DFT results

Within LDA, orthorhombic TaNb₃Pd₈ (#71) (remark: doubtful: it includes the strain energy of another functional's geometry) is found to have a ΔH_mix relative to TaPd₂ (I4/mmm) and NbPd₂ (I4/mmm) of 0.279 meV/atom.